DFT results

With ωB97M-V//r2SCAN+rVV10 with a CCSD(T) cluster correction, we obtain for the reaction GeH4(g) + Cl* → GeH3* + HCl(g) (exchange with a surface group; the two bonds swap partners) at a surface Si atom that is rebonded to a step on Cl-covered Si(001)-2×1 with rebonded SB steps (4.73 nm² cell) (remark: not checked against measurements) an activation barrier (from the adsorbed state) of 1.97 eV, a transition-state energy (relative to the separated reactants) of 1.66 eV, a reverse barrier (from the adsorbed products) of 1.34 eV and an overall barrier (largest rise from any state to a later one, desorption included) of 1.97 eV.

Calculations on the reaction O-HfCl3* + H2O → O-HfCl2(OH)* + HCl (co-reactant's ligand exchange; following O-H* + HfCl4 → O-HfCl3* + HCl; the grafted Hf is bonded to one O and one OH of the surface) on hydroxylated (101) surface of α-cristobalite SiO2, 4.9 OH nm⁻², all single silanols (1.63 nm² slab cell) with rev-vdW-DF2//r2SCAN+rVV10 (remark: r2SCAN+rVV10 missed its lab check on barriers) yield an activation barrier (from the adsorbed state) of 0.95 eV, a transition-state energy (relative to the separated reactants) of 0.02 eV, a reverse barrier (from the adsorbed products) of 0.00 eV and an overall barrier (largest rise from any state to a later one, desorption included) of 1.16 eV.